Simulation summary

Calculations on the initial uptake of tetrakis(dimethylamido)molybdenum with no inhibitor on native molybdenum oxide, modeled as amorphous MoO3 with 4.1 OH groups per nm², compared with amorphous SiO2 with 4.1 OH groups per nm² (precursor pressure of 10 Pa) with transition-state theory on r²SCAN+rVV10 (no better than guessing on published processes) (remark: this method missed its lab check on sticking probabilities; first steps on ideal surfaces, not a film's selectivity; one patch of a glass that a learned potential made; the slab has a lower form; this approach missed its lab check on selectivity; uptake on SiO2 may be too high; uptake on oxidised Mo may be too high) yield a log10 of the uptake rate on oxidised Mo over that on SiO2 (150 °C) of 0.0, a log10 of the uptake rate on oxidised Mo over that on SiO2 (250 °C) of 0.0 and a log10 of the uptake rate on oxidised Mo over that on SiO2 (350 °C) of 0.0.